Calculated properties

NbPt8(001) slab [I4/mmm], 3.9 Å thick by rMS-RPBEl → work function 5.5 eV
LaTi2Rh2(100) slab [I4/mmm], 6.4 Å thick by r2SCAN → work function 3.6 eV
MgCu2O3(010) slab [Pmmn], 9.3 Å thick by r2SCAN → work function 5.4 eV
SrRu2Ge2(100) slab [I4/mmm], 6.4 Å thick by r2SCAN → work function 3.9 eV
Ti6RhCu(100) slab [I4/mmm], 6.4 Å thick by LDA → work function 3.7 eV
Pd4AuIn(100) slab [C2/m], 4.2 Å thick by HISS → work function 4.2 eV
Cr2B (dichromium boride) [Fddd], (010) face, 7.3 Å thick by LDA → work function 3.9 eV; vs lab value: Cr2B (Fddd): work function 2.46 eV (extrapolated to 0 K from linear high-temperature dependence)
Hf4NbC2N3(010) slab [Cm], 6.8 Å thick by HSE06 → work function 2.5 eV
Ni3Au2CuSn6(10-10) slab [P-31m], 6.1 Å thick by r2SCAN → work function 4.4 eV
Sc3NiAl3Si2, (10-10) film, film thickness ~11 Å, plane indexed on the ordered lattice, Y replacing the outermost Sc atoms by LDA → work function 3.1 eV
Zr2Ti2C3N(11-20) slab [R-3m], 4.7 Å thick by PBEsol → work function 3.7 eV
RbWCl6(11-20) slab [R-3m], 4.7 Å thick by r2SCAN → work function 5.2 eV
TaRh(101) slab [P4/mmm], 9.1 Å thick by r2SCAN+SOC (remark: doubtful: the cells may differ in a second way, such as a distortion that only some of them made, so their differences needn't come from the stated change) → work function 4.7 eV
SrZn2, (10-11) film, ~14 Å thick by PBEsol → work function 2.6 eV
NbAu2(11-20) slab [P6/mmm], 9.2 Å thick by HISS → work function 5.1 eV
YBiSe(100) slab [P4/nmm], 6.3 Å thick by r2SCAN → work function 4.5 eV
ZrTiSi(001) slab [I4/mmm], 22.0 Å thick by LDA → work function 3.6 eV
SrAg2GaSi [I4mm], (100) surface, 8.9 Å film by PBEsol → work function 3.6 eV
Hf3Cu(110) slab [P4/mmm], 4.4 Å thick by PBEsol → work function 4.0 eV
Mn2B (dimanganese boride) [Fddd], (010) face, 3.5 Å thick by HSE06 → work function 3.5 eV
PdSe (palladium monoselenide), (11-20) film, about 11 Å thick, with sulfur in place of the outermost selenium by mBEEF → work function 5.7 eV
SrLa7 [Immm], (010) surface, 11.4 Å film by vdW-DF2 → work function 2.1 eV
CsNaSb(100) slab [I4/mmm], 8.2 Å thick by r2SCAN+rVV10 → work function 2.7 eV
Au4Al3(110) slab [I4/mmm], 4.9 Å thick by SCAN+rVV10 → work function 4.9 eV
Pd2In(010) slab [Pnma], 4.2 Å thick by MS-B86bl (remark: doubtful: the cells may differ in a second way, such as a distortion that only some of them made, so their differences needn't come from the stated change) → work function 4.4 eV
SrIr2Si2, (100) film, film thickness ~8 Å, plane indexed on the ordered lattice, Ru replacing the outermost Ir atoms by r2SCAN → work function 3.6 eV
CoAl3 [P-3m1], (10-10) surface, 14.6 Å film by PBEsol → work function 4.0 eV
Mg3La3PdIn2, (10-10) film, film thickness ~13 Å, plane indexed on the ordered lattice, Sn replacing the outermost In atoms by MS0 → work function 3.0 eV
SrPdIn4(100) slab [P21/m], 8.8 Å thick by HSE06 → work function 3.3 eV
SrPdMnGe2(100) slab [I-4m2], 8.5 Å thick by rev-vdW-DF2 → work function 4.0 eV
ScPdSi, (11-20) film, with a thickness of about 11 Å, orientation given in the ordered crystal's own axes by HSEsol → work function 4.3 eV
Pu2Pt2In(100) slab [P4/mbm], 7.6 Å thick by optB86b-vdW (remark: not the ground state) → work function 3.3 eV